Calculated properties

We ran r²SCAN+rVV10 on the reaction Si-H* + BCl3 → Si-BCl2* + HCl (ligand exchange on a hydrogen-ended surface) on dimerized Si(100)-(2×1), θ(H) = 1 ML, one H on every dimer atom (cell cross-section 1.18 nm² parallel to the surface) and found that its interatomic distance of the newly created B-Si bond in the reaction product is 2.00 Å.
We ran r²SCAN+rVV10 on the reaction B2H6(g) → BH3* + BH3(g) (dissociative adsorption) at the two atoms of one dimer (bare Si and bare Si) on otherwise H-covered Si(001)-2×1, with one C atom in the nearest like top site that isn't bonded to the site (2.36 nm² cell) and found that its interatomic distance of the newly created B-Si bond in the reaction product is 2.26 Å.